Calculated properties

* Pt₆Cu₅As(001) in #71, 5.9 Å film: GGA-PBEsol theoretical bandgap energy 0.0 eV
* LaAg₂Sn₂(100) in #139, 6.8 Å film: HSE theoretical bandgap energy 0.0 eV
* CaMg5Se6 in C2/m, (010) surface, 17.6 Å film: GGA-PBEsol theoretical bandgap energy 1.0 eV
* Hf₃MoRu₂(110) in #123, 9.1 Å film: HSE theoretical bandgap energy 0.0 eV
* VMo in #227: r²SCAN theoretical bandgap energy 0.0 eV
* In₂Ga₂S₃Se, 2D form: HSE06@PBE theoretical bandgap energy 2.7 eV
* Fe2Pd8Sb in C2/m, (100) surface, 6.7 Å film: HSE theoretical bandgap energy 0.0 eV
* LaYIrGa(010) in #38, 4.2 Å film: GGA-PBEsol theoretical bandgap energy 0.0 eV
* YZr2N3 in P-3m1, (10-10) surface, 14.2 Å film: DFT-LDA theoretical bandgap energy 0.0 eV
* Ga₅PAs₃Sb(010) in #8, 8.1 Å film: DFT-LDA theoretical bandgap energy 0.9 eV
* MnP-type IrSi in Pnma: DFT-LDA theoretical bandgap energy 0.0 eV
* Fr₂NbBr₆(110) in #225, 11.4 Å film: HSE theoretical bandgap energy 0.0 eV
* RbTlI2 in R3m, (11-20) surface, 7.4 Å film: HSE theoretical bandgap energy 3.5 eV
* Ag₈Cu, (001)-cut slab, about 11 Å thick ({311} on the underlying cubic axes), with Au for the outermost Ag: r²SCAN theoretical bandgap energy 0.0 eV
* Co3NiCu2 in P-6m2: HISS theoretical bandgap energy 0.0 eV
* PtNi₂Al₃(101̄0) in #164, 7.2 Å film: HISS theoretical bandgap energy 0.0 eV